DFT results

At the r2SCAN+U level, VMoO3 (R-3) shows a formation energy of -2.22 eV per atom.
At the r2SCAN+D4 level, ZrTaS₄ (No. 10) shows a formation energy of -1.47 eV per atom.
According to r²SCAN, TaSiAs (P4/nmm) has a formation energy of -0.54 eV per atom.
According to r2SCAN+rVV10, Cu₃Sn₄I (No. 12) has a formation energy of 0.02 eV per atom.
At the optB86b-vdW level, WAs₂Te₂ (No. 156) shows a formation energy of -0.01 eV per atom.
According to r²SCAN, Hf₄C₃O (No. 221) has a formation energy of -1.50 eV per atom.
At the r2SCAN+U level, tetragonal zircon BiVO₄ (No. 141) shows a formation energy of -2.04 eV per atom.
According to rev-vdW-DF2, β-InSe has a formation energy of -0.49 eV per atom. As measured, InSe (phase not stated) has a formation enthalpy of -118 kJ/mol (298.15 K).